Crystal	Symmetry	System	Functional	Remark	Result
Rh5Cu	P4/mmm	-	GGA-PBEsol	-	density of states within about 0.2 eV of the Fermi level 1.286 states/eV per atom
TaW3	P2/m, monoclinic	-	optB88-vdW	-	density of states within about 0.2 eV of the Fermi level 0.355 states/eV per atom; mean Fermi velocity 7.671 10⁵ m/s
HgSnSe	Cmme, orthorhombic	-	r²SCAN	-	density of states within about 0.2 eV of the Fermi level 0.118 states/eV per atom
Y3GaSe2	Immm	-1% biaxial strain in the (001) plane	revTPSS	-	density of states within about 0.2 eV of the Fermi level 0.221 states/eV per atom
BaTeSe2	P4mm, tetragonal	+2% equibiaxial strain in (001), other strain components zero	r²SCAN	doubtful: the k-points may have missed a band edge, or a crossing of bands	density of states within about 0.2 eV of the Fermi level 0.048 states/eV per atom
La2AsTe	R-3m, rhombohedral	-0.5% isotropic strain within the (11-20) plane	r²SCAN	-	density of states within about 0.2 eV of the Fermi level 0.438 states/eV per atom; mean Fermi velocity 5.431 10⁵ m/s; energy relative to the unstrained cell 0.590 meV/atom; mean in-plane stress, positive in tension -0.598 GPa
VCoGa2	P4/mmm, tetragonal	-	HSE	-	density of states within about 0.2 eV of the Fermi level 0.321 states/eV per atom; mean Fermi velocity 5.118 10⁵ m/s; shear modulus (Hill average) 92.36 GPa; Young's modulus (Hill average) 236.9 GPa; elastic constant C11 322.9 GPa; elastic constant C12 86.74 GPa
Ti3FeRh2	P4/mmm	-	HSE	doubtful	density of states within about 0.2 eV of the Fermi level 0.425 states/eV per atom
Ti2C	Pnnm	on the lattice of Sc2C	MS-B86bl	-	density of states within about 0.2 eV of the Fermi level 0.890 states/eV per atom
damiaoite (PtIn2)	-	-	r²SCAN	-	density of states within about 0.2 eV of the Fermi level 0.362 states/eV per atom; mean Fermi velocity 11.94 10⁵ m/s
HfNbSe3Te	P3m1, trigonal	-	LDA+SOC	-	density of states within about 0.2 eV of the Fermi level 0.555 states/eV per atom
AgAl3	C2/c, monoclinic	lattice parameters set to CuAl3 values	GGA-PBEsol	-	density of states within about 0.2 eV of the Fermi level 0.345 states/eV per atom
Nb2MoAl	Ama2, orthorhombic	lattice parameters set to W2MoAl values	r²SCAN	-	density of states within about 0.2 eV of the Fermi level 1.045 states/eV per atom
Pt5Sn	P-62m	-	r2SCAN-L	-	density of states within about 0.2 eV of the Fermi level 0.807 states/eV per atom
MoPt2-type WPt2	-	-	rev-vdW-DF2	-	density of states within about 0.2 eV of the Fermi level 0.562 states/eV per atom; mean Fermi velocity 5.599 10⁵ m/s
VAgSi2	P4/mmm, tetragonal	-	HSE	-	density of states within about 0.2 eV of the Fermi level 0.325 states/eV per atom
RhAuSn2	P-3m1, trigonal	lattice parameters set to NiAuSn2 values	rMS-RPBEl	-	density of states within about 0.2 eV of the Fermi level 0.381 states/eV per atom; mean Fermi velocity 9.337 10⁵ m/s
Ta2WRu	Fm-3m, cubic	-	DFT-LDA	doubtful: the average over energy may be far from the value at the Fermi level itself, and can even change the other way	density of states within about 0.2 eV of the Fermi level 0.399 states/eV per atom
LaPdAuZn	R3m, rhombohedral	lattice parameters set to LaPdCuZn values	GGA-PBEsol	-	density of states within about 0.2 eV of the Fermi level 0.459 states/eV per atom; mean Fermi velocity 5.865 10⁵ m/s
LaLuP2	P4/mmm, tetragonal	-	GGA-PBEsol	-	density of states within about 0.2 eV of the Fermi level 0.117 states/eV per atom; shear modulus (Hill average) 54.08 GPa; Young's modulus (Hill average) 133.2 GPa; elastic constant C11 149.3 GPa; elastic constant C12 73.53 GPa; elastic constant C13 24.47 GPa
SrMgIn4Pd2	Immm, orthorhombic	-	SG4	-	density of states within about 0.2 eV of the Fermi level 0.396 states/eV per atom
BaPdZn2Si	I4mm, tetragonal	-	GGA-PBEsol	-	density of states within about 0.2 eV of the Fermi level 0.463 states/eV per atom; shear modulus (Hill average) 26.58 GPa; Young's modulus (Hill average) 71.19 GPa; elastic constant C11 118.8 GPa; elastic constant C12 30.66 GPa; elastic constant C13 64.52 GPa
LaPtSi	I41md	-1% biaxial strain in the (001) plane	r2SCAN+SOC	-	density of states within about 0.2 eV of the Fermi level 0.567 states/eV per atom; energy relative to the unstrained cell 2.236 meV/atom; mean in-plane stress, positive in tension -1.642 GPa
Mn2N (dimanganese nitride)	P63/mmc, hexagonal	P = 6 GPa	HISS	-	density of states within about 0.2 eV of the Fermi level 0.300 states/eV per atom